{"formula": "gaseous Htriaz", "case": "name: 1,3-diisopropyltriazene", "xc": "G0W0@ωB97X-D3(BJ)//ωB97X-D3(BJ)", "remark": "not checked against measurements", "BE of occupied level 15 (levels counted from the highest, degeneracies grouped) [eV]": 20.1, "BE of occupied level 16 (levels counted from the highest, degeneracies grouped) [eV]": 21.1, "BE of occupied level 17 (levels counted from the highest, degeneracies grouped) [eV]": 22.4, "BE of occupied level 18 (levels counted from the highest, degeneracies grouped) [eV]": 24.4, "BE of occupied level 19 (levels counted from the highest, degeneracies grouped) [eV]": 25.4, "BE of occupied level 20 (levels counted from the highest, degeneracies grouped) [eV]": 28.0}